r²SCAN+rVV10 predicts that Bi₂Pd₅Te₆Br₂ [P3̄m1, no. 164] has an energy of formation of -0.35 eV/atom.
r2SCAN gives Li₂MgSi₂Te₂Se₄ [P1, no. 1] a net moment of 0.00 μB/atom.
r2SCAN gives the AlCrTa₂O₈ (010) surface [Imm2, no. 44] a surface energy of 1.10 J/m2.
r2SCAN gives KNaLiTlF6 [P21] a volume of 14.8 Å³/atom.
band alignment in G0W0 (on r²SCAN's bands) gives the (01-1) surface of Sr4Sm4Ga3AlO16 [P1] (remark: about 0.7 eV less on a face of like energy; 4f levels left out) a barrier for electrons from CdTe by G0W0 at the most stable face of 3.51 eV.
DD-RSH-CAM gives Be₁₅Al₄O₂₁ [P31m, no. 157] a theoretical band gap of 10.93 eV.
r²SCANh predicts that Cu₁₆PdB₁₆Se₁₅S₁₆ [P1, no. 1] has a volume of 15.4 Å³/atom.
r2SCAN gives MoNi20Zn2B6 [Fm-3m] a net moment of 0.00 μB/atom.
r2SCAN gives Ni₄Cu₂Be₃Si₃ [P2₁, no. 4] a volume of 10.3 Å³/atom.
r²SCAN+rVV10 predicts that InVO₄ [P1̄, no. 2] has an energy of formation of -2.28 eV/atom.
r2SCAN predicts that the (110) surface of TaW2Co2NiB3 [P21/c] (no spin) has a surface energy of 3.70 J/m2.
r2SCAN gives Hf₅Ta₂W₂C₉ [P3̄m1, no. 164] a bulk modulus of 300 GPa.